Computed values

[HSE06] ZrVTe4, neutral Te vacancy (next to 1 V and 2 Zr) in a sheet, 36-atom cell (remark: doubtful): total magnetic moment per cell = 10.22 μ_B
[HSE06] In₅Ga₂P₇ (R3m, No. 160), Sn on the Ga site (site 1 of 2), sublattice concentration 1/6: calculated largest energy gap near the Fermi level = 0.567 eV, calculated E_LUMO − E_HOMO = 0.000 eV
[HSE06] La₂ZnSi (P2₁/m, No. 11), (010) surface plane, t_film = 8.2 Å: DOS within ~0.2 eV of EF = 0.763 states/eV per atom
[PBEsol+D3(BJ)] SrCa₃Zn₂ (P4mm, No. 99), neutral Ca vacancy (13-fold site), calculated in a cell of 24 atoms: DOS within ~0.4 eV of EF = 0.920 states/eV per atom
[PBEsol] WAlO₄ (Cmmm, No. 65), Re on the W site, sublattice concentration 1/4 (remark: doubtful: the cells may differ in a second way, such as a distortion that only some of them made, so their differences needn't come from the stated change): DOS within ~0.4 eV of EF = 0.115 states/eV per atom, degree of spin polarisation around EF = 16.68 %, largest single-site spin moment (m_max) = 0.379 μ_B
[r2SCAN+SOC] RuNiCu (P3m1, No. 156): DOS within ~0.4 eV of EF = 1.136 states/eV per atom
[r2SCAN] HfCuZn (P6̄2m, No. 189), (101̄0) surface plane, t_film = 5.8 Å: DOS within ~0.2 eV of EF = 0.940 states/eV per atom
[PBEsol] Ir₂Pt (Cmcm, No. 63), Ni on the Pt site, sublattice concentration 1/12: DOS within ~0.4 eV of EF = 1.171 states/eV per atom
[r2SCAN] CrGaB₂O₆ (R3̄, No. 148): a-axis lattice constant = 4.584 angstrom, cell parameter along the c axis = 14.24 angstrom
[HSE06] Mg₆PtAg₂ (P3̄m1, No. 164), (101̄0) surface plane, t_film = 16.2 Å (remark: doubtful: the cells may differ in a second way, such as a distortion that only some of them made, so their differences needn't come from the stated change): work function Φ = 3.61 eV
[rVV10] NbSn₄S₈Se₂ (P3̄m1, No. 164), Br on the Se site, sublattice concentration 1/6 (remark: doubtful: the cells may differ in a second way, such as a distortion that only some of them made, so their differences needn't come from the stated change): energy of substitution = -0.74 eV
[r2SCAN] Ga₅Al₃N₇P (Cm, No. 8), Mn on the Al site (site 2 of 3), sublattice concentration 1/6 (remark: doubtful: the moment doesn't fit the electron count, so bands are partly filled on this k-mesh): total magnetic moment per cell = 4.406 μ_B, largest single-site spin moment (m_max) = 3.968 μ_B